Calculated properties

Compound, Symmetry, Case, Functional, Remark, Result
ZrSnS2Se2, P3m1, uniaxially strained by +2% along [1-100], PET-MAD-S 1.6+D3(BJ) (machine-learned potential), -, total energy per atom referenced to zero strain 3.302 meV atom⁻¹; uniaxial stress (tension positive) 2.144 GPa
orthorhombic PtSi, Pnma, -2.25% biaxial strain in the (010) plane, r²SCAN, doubtful, total energy per atom referenced to zero strain 12.52 meV atom⁻¹
MgZn3S4, P3m1, -1.5% biaxial strain in the (0001) plane, PET-OMat-S (machine-learned potential), -, total energy per atom referenced to zero strain 4.073 meV atom⁻¹; mean biaxial stress (tension positive) -2.107 GPa
FeGeSi, Fmmm, +3% equibiaxial strain in (001), MACE-MPA-0 (machine-learned potential), -, total energy per atom referenced to zero strain 19.84 meV atom⁻¹; mean biaxial stress (tension positive) 7.522 GPa
Zr2GeSiO8, P-4m2, -1.5% biaxial strain in the (100) plane, PET-OMat-S (machine-learned potential), -, total energy per atom referenced to zero strain 3.565 meV atom⁻¹; mean biaxial stress (tension positive) -1.476 GPa
ScGe2SbTe5, P3m1, -1% biaxial strain in the (0001) plane, rev-vdW-DF2, -, total energy per atom referenced to zero strain 1.515 meV atom⁻¹; mean biaxial stress (tension positive) -0.852 GPa
bismuth telluride, R-3m, +0.5% equibiaxial strain in (0001), CHGNet 0.3.0+D3(BJ) (machine-learned potential), -, total energy per atom referenced to zero strain 0.125 meV atom⁻¹; mean biaxial stress (tension positive) 0.116 GPa
Ba2HfZrP4, P4mm, +1% equibiaxial strain in (001), PET-OMAD-S (machine-learned potential), -, total energy per atom referenced to zero strain 2.257 meV atom⁻¹; mean biaxial stress (tension positive) 1.303 GPa
Pb2TiMnO6, P4/mmm, -2% equibiaxial strain in (001), MACE-MPA-0 (machine-learned potential), -, total energy per atom referenced to zero strain 8.915 meV atom⁻¹; mean biaxial stress (tension positive) -5.954 GPa
SiGe, R-3m, "+1.5% [0001] uniaxial strain, lateral dimensions fixed", Tersoff (force field), -, total energy per atom referenced to zero strain 2.622 meV atom⁻¹; uniaxial stress (tension positive) 2.598 GPa
YSc2In2N5, Imm2, uniaxially strained by +0.5% along [100], PBE, -, total energy per atom referenced to zero strain 0.318 meV atom⁻¹; uniaxial stress (tension positive) 1.476 GPa
wurtzite boron arsenide, -, +1.2% equibiaxial strain in (0001), r²SCAN, -, total energy per atom referenced to zero strain 4.668 meV atom⁻¹; mean biaxial stress (tension positive) 4.545 GPa
CuAu-ordered Ga2PAs, P-4m2, -0.8% biaxial strain in the (001) plane, MACE-MPA-0 (machine-learned potential), -, total energy per atom referenced to zero strain 1.059 meV atom⁻¹; mean biaxial stress (tension positive) -0.959 GPa
Mg3ZnO4, C2/m, +1% equibiaxial strain in (001), rigid-ion Morse (force field), -, total energy per atom referenced to zero strain 1.929 meV atom⁻¹; mean biaxial stress (tension positive) 3.223 GPa
Sn5S4Se, Immm, "+2% biaxial strain in the (001) plane, other dimensions held", LDA, -, total energy per atom referenced to zero strain 8.377 meV atom⁻¹; mean biaxial stress (tension positive) 2.714 GPa
CdZnSSe, P3m1, uniaxially strained by -2.4% along [0001], LDA, -, total energy per atom referenced to zero strain 3.895 meV atom⁻¹; uniaxial stress (tension positive) -2.174 GPa
4H-silicon carbide, -, +1.5% equibiaxial strain in (0001), LDA, -, total energy per atom referenced to zero strain 8.244 meV atom⁻¹; mean biaxial stress (tension positive) 8.747 GPa
SnSi2O6, C2, +0.75% equibiaxial strain in (001), rigid-ion Morse (force field), -, total energy per atom referenced to zero strain 0.287 meV atom⁻¹; mean biaxial stress (tension positive) 0.422 GPa
lead titanate, P4mm, +2.4% equibiaxial strain in (100), WC, -, total energy per atom referenced to zero strain 7.895 meV atom⁻¹; mean biaxial stress (tension positive) 4.054 GPa
copper(I) sulfide, Pn-3m, -1.5% equibiaxial strain in (001), LDA, -, total energy per atom referenced to zero strain -0.042 meV atom⁻¹; mean biaxial stress (tension positive) 0.007 GPa
magnesium metagermanate, Cm, uniaxially strained by +0.5% along [100], rigid-ion Morse (force field), -, total energy per atom referenced to zero strain 0.112 meV atom⁻¹; uniaxial stress (tension positive) 0.650 GPa
kesterite-type CZTSe, -, uniaxially strained by -0.75% along [001], PBE, -, total energy per atom referenced to zero strain 0.184 meV atom⁻¹; uniaxial stress (tension positive) -0.304 GPa
WMoS4, -, "sheet, isotropic in-plane strain of -1%", GFN1-xTB (tight binding), -, "total energy per atom referenced to zero strain 2.352 meV atom⁻¹; average in-plane stress σ2D (+ tensile, − compressive) -1.277 N/m"
Cd2Zn6S6TeSe, Pm, "+3% biaxial strain in (100), no Poisson relaxation", Stillinger-Weber (force field), -, total energy per atom referenced to zero strain 22.44 meV atom⁻¹; mean biaxial stress (tension positive) 4.934 GPa